First-principles data

According to PBEsol on r²SCAN geometries, the recoil ejection of O from the surface of clean monoclinic HfO₂(-111) surface (kick 50° from the outward normal at a random open azimuth to the O atom, which has 2 O-Hf bonds to the surface and is outermost, 1.31 nm² cell at 0 K) (remark: not checked against measurements) has a frozen-atom removal energy (to take neutral O far away with every atom frozen) of 10.19 eV.